We ran r2SCAN meta-GGA on silver on the zinc site in stannite ZnCu₂SiTe₄ (I-42m) (1 in 4) and found that its substitution energy E_sub is 0.81 eV.

We ran rVV10 on silver on the antimony site in SnSb₂Te₄ (R-3m) (1 in 8) and found that its substitution energy E_sub is 0.57 eV.

We ran r2SCAN meta-GGA on strontium on the tantalum site in Heusler AlCo₂Ta (1 in 8) and found that its substitution energy E_sub is 4.22 eV.

We ran MACE-MPA-0+D3(BJ) (machine-learned potential) on cadmium on the indium site in InBi₃Se₆ (Cmc2₁) (1 in 4) and found that its substitution energy E_sub is 0.41 eV.